Computed values

BaMgO2 (P3121)
functional: TASK
computed excess of the least direct gap over the band gap in TASK: 0.10 eV

Ca3AlAs3 (Pnma)
functional: TASK
computed excess of the least direct gap over the band gap in TASK: 0.00 eV

SrAl2O4 (P21)
functional: TASK
computed excess of the least direct gap over the band gap in TASK: 0.08 eV

Ba2CuScO4 (barium copper scandium oxide) (P4/mmm)
functional: TASK
computed excess of the least direct gap over the band gap in TASK: 0.06 eV